Sc3Ir2Sn3 [P-62m, no. 189] by MS2 => DOS near EF (about ±0.2 eV) 0.351 states/eV per atom
Ti2InC [P63/mmc], +3.6% biaxial strain in the (10-10) plane by r2SCAN+rVV10 => DOS near EF (about ±0.2 eV) 0.315 states/eV per atom
ZrAuAl2 [P4/mmm, no. 123] by DFT (LDA) => DOS near EF (about ±0.2 eV) 0.391 states/eV per atom, Fermi-surface average of vF 6.124 10⁵ m/s
LaAgZn2 [Fm-3m, no. 225] by rSCAN => DOS near EF (about ±0.2 eV) 0.400 states/eV per atom, Fermi-surface average of vF 4.899 10⁵ m/s